Simulation summary

ScZr₂NbFe₈ (R3m, rhombohedral) was studied in r²SCAN+rVV10, where its V/N equals 14 A^3/atom.

Within DFT-PBEsol, Mn₃Si (Pm-3n, cubic) (remark: the magnetic order is undecided) is found to have a highest magnetic moment on any atom of 0.84 Bohr magnetons, a Js of 0.00 T, a magnitude of the spin polarization at the Fermi level of 0.00 % and an E(lowest non-FM order) − E(FM) of -3 meV per magnetic atom. Experimentally, Mn3Si (Heusler type, Fm-3m) has an ordered moment of 2 μB (for Mn, Mn I site, approximate).

Cu₃Be₂O₅ (P4₂/mmc, tetragonal) was studied in r²SCAN+U, where its shear modulus G equals 52 GPa and its Young's modulus equals 144 GPa.

CoPtGa₂O₆ (P-1, triclinic) was studied in r²SCAN+U, where its ρ equals 7.31 g cm⁻³ and its signed distance to the hull of all other phases (positive above) equals 55 meV per atom.

Cu₃Pt₂GaIr₆S₁₆ (I-42m, tetragonal) was studied in hybrid DFT (HSE06), where its net magnetization equals 0.0 μ_B/atom.

Within DFT (r2SCAN), Hf₅B₂ (Cmmm, orthorhombic) is found to have a net magnetization of 0.0 μ_B/atom.

Within DFT (r2SCAN), BaTi₃Ga₅ (P6₃/mmc, hexagonal) is found to have a ρ of 5.57 g cm⁻³, a signed distance to the hull of all other phases (positive above) of 327 meV per atom, a cohesive energy of 3.58 eV/atom and a D(EF) of 0.42 per eV per atom.

Within r²SCAN+rVV10, Cr2SnBi4 (P-3m1) is found to have a formation energy of 0.1 eV/atom.

Ti₇Mn₈Sn₅ (I-4m2, tetragonal) was studied in DFT (r2SCAN), where its incompressibility equals 94 GPa.

The (001) surface of Nb2VSe9 (P21/m) was studied in r²SCAN+rVV10, where its surface energy γ equals 0.3 J/m2.

Within r²SCAN+U, Mg2HfV2O6 (Pnma) is found to have a V/N of 11 A^3/atom.

Within DFT (r2SCAN), the (010) surface of BiTaO4 (P-1) is found to have a surface energy γ of 0.7 J/m2.

Within DFT (r2SCAN), Sc₂VN₃ (P-3m1, trigonal) is found to have a ρ of 4.85 g cm⁻³, a signed distance to the hull of all other phases (positive above) of 40 meV per atom, a cohesive energy of 6.37 eV/atom and a D(EF) of 0.17 per eV per atom.

Within DFT (r2SCAN), Co₃NiSn₂ (P2₁/m, monoclinic) is found to have a net magnetization of 0.0 μ_B/atom.

Within DFT (r2SCAN), Mg₂SiO₄ (P-42₁m, tetragonal) is found to have an incompressibility of 91 GPa. As measured, Mg2SiO4 (orthorhombic) has a bulk modulus of 129 GPa (single crystal, adiabatic, ultrasonic).

SrNb₂O₅ (P4/mmm, tetragonal) was studied in DFT (r2SCAN), where its ρ equals 5.42 g cm⁻³, its signed distance to the hull of all other phases (positive above) equals 43 meV per atom, its cohesive energy equals 6.59 eV/atom and its D(EF) equals 0.16 per eV per atom.

Within DFT (r2SCAN), MgPdC (C2/m, monoclinic) is found to have a formation energy of -0.4 eV/atom.

Within DFT (r2SCAN), a (21-30)-oriented surface of Ti₅MnSb₃ (P6₃/mcm, hexagonal) is found to have a surface energy γ of 1.3 J/m2.

Within DFT (r2SCAN), AlMo2N5 (P3m1) is found to have a net magnetization of 0.0 μ_B/atom.

Within hybrid DFT (HSE06), Cs₁₀CrAs₁₄O₄I₂ (P1, triclinic) is found to have a theoretical band-gap energy of 1.4 eV.

KAl₂₃O₃₄ (Amm2, orthorhombic) was studied in hybrid DFT (HSE06), where its net magnetization equals 0.0 μ_B/atom.

Nb₄Fe₅Sb₄ (P-43m, cubic) was studied in DFT (r2SCAN), where its ρ equals 8.77 g cm⁻³, its signed distance to the hull of all other phases (positive above) equals 139 meV per atom, its cohesive energy equals 4.65 eV/atom and its D(EF) equals 0.15 per eV per atom.

ZnPtCrO₃ (P3m1, trigonal) was studied in r²SCAN+U, where its formation energy equals -1.6 eV/atom.

RuIrO5 (Cmcm) was studied in r²SCAN+rVV10, where its net magnetization equals 0.0 μ_B/atom.